Computed values

Q: What does hybrid DFT (HSE06) give for KSbSe₂ in P4/mbm?
A: The calculated bandgap energy is 0.00 eV.

Task: estimate the hybrid DFT (HSE06) result for Cs₂TaOBr₅ in I4mm.
Answer: calculated bandgap energy 3.15 eV